| formula | space group | case | theory | remark | result |
|---|---|---|---|---|---|
| Mo3S2SeTe3 | Cm | sheet, 1 layer | mTASK | doubtful | electron affinity χ 3.89 eV |
| PtAs | P63/mmc | (10-10) surface, 6.7 Å film | HISS | - | computed band-gap energy 0.00 eV |
| ordered Ru2PdNiSi2.5Ge1.5 | Cm | - | GAM | doubtful: it includes the strain energy of another functional's geometry | E_mix (ref. Ru2PdNiGe4 and Ru2PdNiSi4, both Pm) 24.40 meV per atom |
| alpha-GeTe | R3m | point defect Cr_Ge, 3.7% Cr | DFT-HSE06 | - | total spin moment per cell 4 Bohr magnetons; largest atomic spin magnetic moment 3.820 Bohr magnetons |
| Pb2SSe | Cm | As substituting for S (site 3 of 3), 16.7% As | DFT-PBEsol | - | computed occupied-unoccupied gap 0.000 eV |
| AgSi2As3 | Cc | - | PET-MAD-S 1.6 (machine-learned potential) | - | isotropic shear modulus μ (Hill approximation) 29.81 GPa; Young's modulus (Voigt–Reuss–Hill average) 77.93 GPa; maximum zone-centre phonon frequency ω_max of the modelled cell 414.5 cm-1; Hill-averaged Poisson ratio 0.307; vL (polycrystal) 4.723 km s⁻¹; transverse elastic wave velocity in the polycrystal 2.493 km s⁻¹ |
| InZr2 | P63/mmc | neutral point defect V_In, 36-atom cell, Zr-rich | PET-MAD-S 1.6 (machine-learned potential) | - | formation energy E_f 2.00 eV |
| NiRb2Sb2(100) surface | Cmcm | 14.7 Å film | DFT-r2SCAN | - | ionization potential 2.61 eV |
| ordered InP0.5Sb0.5 | P21/m | - | DFT (LDA) | - | computed band-gap energy 0.00 eV |
| L21 AlPd2Ti | - | point defect Sc_Ti, 1 in 8 | HSE03 | - | average DOS within approximately ±0.4 eV of the Fermi level 0.551 states/eV per atom |
| Pb2S3Sn(010) surface | Pmmn | 12.4 Å film | HSEsol | - | computed Eg^dir 1.123 eV |
| La4S2SbSe | Pmmm | - | DFT-PBEsol | - | volume per atom 27.6 Å³ per atom |
| GaSSe | P1 | neutral point defect V_S (3-fold site), 36-atom cell | vdW-DF2 | - | computed largest energy gap near the Fermi level 0.767 eV; computed occupied-unoccupied gap 0.767 eV |
| ClLi(10-10) surface | P63/mmc | 12.3 Å film | DFT-HSE06 | - | γ_surf 0.25 J/m2 |
| Hg3S4Se2Zn3 | Pmm2 | neutral point defect H_i, 24-atom cell, from the pure elements | r2SCAN+D3(BJ)-ATM+SOC | doubtful: it includes the strain energy of another functional's geometry | formation energy E_f 1.46 eV |
| ordered Ta0.75Nb0.25Co3 | P-6m2 | neutral point defect Ta_Co (next to 8 Co, 1 Nb and 3 Ta), 48-atom cell, from the pure elements | OFR2 | doubtful: it includes the strain energy of another functional's geometry | formation energy E_f 1.18 eV |